DFT results

[r²SCAN] monoclinic ZrO2 (space group No. 14), V_Zr-H_i pair, charge state -3: Zr Bader charge (one atom, 3.0 Å from the defect center) = 2.63 e, O Bader charge (one atom, 3.1 Å from the defect center) = -1.28 e, Zr Bader charge (one atom, 3.1 Å from the defect center) = 2.65 e, Zr Bader charge (one atom, 3.4 Å from the defect center) = 2.65 e, mean Bader charge on 2 O atoms at 3.4 Å from the defect centre = -1.33 e, mean Bader charge on 2 Zr atoms at 3.5 Å from the defect centre = 2.64 e
[transition-state theory on ωB97M-V//r2SCAN+rVV10] amorphous SiO2 with 4.1×10¹⁴ OH/cm², TaCl5 adsorbed, 1.45 nm² surface unit cell (remark: not checked against measurements; one patch of a glass that a learned potential made; the slab has a lower form): k_B T² d ln k_des/dT for molecular desorption at 250 °C = 1.16 eV, log10 of the rate coefficient for molecular desorption in s⁻¹ at 150 °C = 3.9, log10 of the rate coefficient for molecular desorption in s⁻¹ at 250 °C = 6.5, log10 of the rate coefficient for molecular desorption in s⁻¹ at 350 °C = 8.3, log10 of the rate coefficient for molecular desorption in s⁻¹ at 450 °C = 9.6